First-principles data

Task: estimate the rev-vdW-DF2//r2SCAN+rVV10 result for α-quartz SiO2(0001) with 9.7 geminal silanols per nm², after replacing 6.3 OH per nm² by Cl (1.44 nm² cell) (remark: a rebuilt layer, which a real surface needn't reach).
Answer: shift of the vacuum level from the unmodified surface (against the potential deep in the slab) 0.32 eV

Q: What does PBEsol on HSE06 geometries give for the Nb_Hf–Y_Hf center in baddeleyite-type HfO2 (charge -1, spin 1/2, about C1 symmetry, nucleus: Nb with 7 O at 2.00 to 2.26 Å, part of the defect and with the most spin) (remark: not checked against measurements)?
A: The quadrupole coupling eQVzz/h of ⁹³Nb is -105 MHz.